- NiBaP₂ (Pmma, orthorhombic): DFT-r2SCAN total magnetic moment per atom 0.0 μB per atom
- AcZn2GeSi (I4mm): DFT (LDA) mean atomic volume 19 Å3/atom
- mixed-valence perovskite AuCsBr₃: DFT-r2SCAN calculated density 5.41 g cm⁻³, ΔE vs. competing phases -46 meV per atom, cohesive energy 2.66 eV per atom
- SnZrSe₃ (R3̄, rhombohedral): r2SCAN+rVV10 calculated density 5.41 g cm⁻³, ΔE vs. competing phases 99 meV per atom, cohesive energy 4.55 eV per atom